DFT results

We ran r2SCAN meta-GGA on RbCdF$_{2}$Cl in P4mm and found that its lattice constant a is 4.269 Å, its unit-cell edge length c is 6.225 Å, its mass per unit volume is 3.972 g/cm^3, its ⟨d$_{NN}$⟩ is 2.393 Å and its mean nearest-neighbour distance of Cl is 2.485 Å.
We ran r2SCAN meta-GGA on YScIn2N4 in R-3m and found that its lattice constant a is 3.344 Å, its unit-cell edge length c is 31.82 Å, its mass per unit volume is 6.782 g/cm^3 and its ⟨d$_{NN}$⟩ is 2.331 Å.
When Al$_{4}$P$_{3}$Sb in Amm2 is calculated with DFT (PBEsol), the lattice constant a is 3.982 Å, the unit-cell parameter b is 7.980 Å, the unit-cell edge length c is 11.27 Å, the mass per unit volume is 2.991 g/cm^3, the ⟨d$_{NN}$⟩ is 2.404 Å and the minimum first-shell distance around Sb is 2.556 Å.
When SnGeSi$_{8}$ in R3m is calculated with r2SCAN meta-GGA, the lattice constant a is 3.940 Å, the unit-cell edge length c is 48.42 Å, the mass per unit volume is 3.184 g/cm^3 and the ⟨d$_{NN}$⟩ is 2.380 Å.